## H2NiO2 (C2/m)
rev-vdW-DF2 results
Ni-site bond length averaged over the 6 nearest neighbours: 2.071 Å

## NiV2S6 (C2/m)
r2SCAN+D3(BJ) results
Ni-site bond length averaged over the 6 nearest neighbours: 2.249 Å